DFT results

| Formula | System | Theory | Remark | E_vac − E_CBM(bulk) averaged over both faces [eV] |
|---|---|---|---|---|
| a free-standing (010) film of 4 cation layers cut from polar orthorhombic (Pca21) Hf0.5Zr0.5O2 | polar axis c, Hf and Zr in alternate planes, bare | r2SCAN+rVV10 | not checked against measurements; the k-mesh can miss a band edge | 3.14 |
| freestanding (011)-oriented antipolar Pbca HfO2 thin film with a thickness of 8 cation layers | clean slab, indexed to a 10.0 × 5.2 × 5.0 Å bulk cell | one-shot HSE06 on r2SCAN+rVV10 orbitals and geometries | not checked against measurements; the k-mesh can miss a band edge | 1.70 |
| a free-standing (001) film of 2 cation layers cut from monoclinic (P21/c) ZrO2 | with 2 H2O taken up on each face per 27 Å² cell | one-shot HSE06 on r2SCAN+rVV10 orbitals and geometries | not checked against measurements; sensitive to the arrangement of H; the k-mesh can miss a band edge | 1.80 |